Compound; Symmetry; Case; Theory; Remark; Result
Sc2Ge3; Immm; (011) surface, ending in half a plane of Ge over Sc; r2SCAN; -; WF 4.16 eV
Ca2MgO3; P-3m1; Cl at the O position, crystallographic site 2d, x/a = 1/3, y/b = 2/3, z/c = 0.85; r²SCAN with HSE06 band edges; -; "(+/0) level relative to the valence band maximum 5.68 eV; (+/0) level's depth below the conduction band minimum 0.05 eV"
Ti2Pd2InBi; I-42d; (101) surface plane, TiBi termination above Pd and TiIn, from the bulk band edges; r2SCAN; -; electron affinity χ 3.76 eV
η-Ta2N3; -; dilute Al solute; r2SCAN; it replaces Ta; "solution energy referenced to the solute chemical potential at saturation 2.05 eV; solute relaxation volume -2.1 Å³ per solute atom"